At the RPBE level, a sheet of TaRhTe3S (remark: doubtful) shows a mean density of states in a window of roughly ±0.4 eV centred on EF of 0.227 states/eV per atom.
At the GGA-PBE level, a neutral Al vacancy defect (v(Al)) (next to 2 Ag and 10 Al) in AgAl3 (Cmmm) (32-atom cell) shows a mean density of states in a window of roughly ±0.4 eV centred on EF of 0.363 states/eV per atom.
At the GGA-PBEsol level, PdPt5GeSi5 (P4mm) shows a mean density of states in a window of roughly ±0.4 eV centred on EF of 0.173 states/eV per atom.
At the r²SCAN level, neutral interstitial H (H(i)) in ordered WGe0.25Si1.75 (Amm2) (36-atom cell) shows a mean density of states in a window of roughly ±0.4 eV centred on EF of 0.132 states/eV per atom.
At the revPBE level, δ-molybdenum mononitride (P6_3mc) shows a mean density of states in a window of roughly ±0.4 eV centred on EF of 0.413 states/eV per atom.
According to PW91, Mg on the Si site (Mg(Si)) in Ge2SiC (P3m1) (1 in 9) has a mean density of states in a window of roughly ±0.4 eV centred on EF of 0.175 states/eV per atom.
At the GGA-PBE level, Cl substituting for O (site 1 of 7) in Ba2Ti6O13 (C2/m) (3.85% Cl) shows a mean density of states in a window of roughly ±0.4 eV centred on EF of 0.237 states/eV per atom.
At the GGA-PBEsol level, CuAl7 (Pmmm) (remark: doubtful) shows a mean density of states in a window of roughly ±0.4 eV centred on EF of 0.368 states/eV per atom.
At the r²SCAN level, Li2VWO4 (P-1) shows a mean density of states in a window of roughly ±0.4 eV centred on EF of 0.352 states/eV per atom.
At the r²SCAN level, CaPd2Si2 (I4/mmm) shows a mean density of states in a window of roughly ±0.4 eV centred on EF of 0.487 states/eV per atom.
At the vdW-DF-cx level, Rh on the Pd site (Rh(Pd)) in pyrite-type palladium diselenide (1 in 8) shows a mean density of states in a window of roughly ±0.4 eV centred on EF of 0.564 states/eV per atom.
At the GGA-PBE level, a neutral Mo vacancy defect (v(Mo)) (site 2 of 2) in ordered W0.5Mo0.5N (P3m1) (32-atom cell) shows a mean density of states in a window of roughly ±0.4 eV centred on EF of 0.412 states/eV per atom.
At the optB86b-vdW level, a neutral Mo vacancy defect (v(Mo)) in ordered W0.5Mo0.5OS (P-6m2) (24-atom cell) (remark: doubtful: the average over energy may be far from the value at the Fermi level itself, and can even change the other way) shows a mean density of states in a window of roughly ±0.4 eV centred on EF of 0.141 states/eV per atom.
According to MS2, Ru3IrO8 (P2/m) has a mean density of states in a window of roughly ±0.4 eV centred on EF of 0.435 states/eV per atom.
According to r²SCAN, a neutral Sb vacancy (next to 1 Al and 3 Ga) in Ga4AlAs2Sb3 (R3m) (30-atom cell) has a mean density of states in a window of roughly ±0.4 eV centred on EF of 0.134 states/eV per atom.
According to GGA-PBEsol, ordered In0.5Ga0.5Te (Pm) (remark: doubtful) has a mean density of states in a window of roughly ±0.4 eV centred on EF of 0.432 states/eV per atom.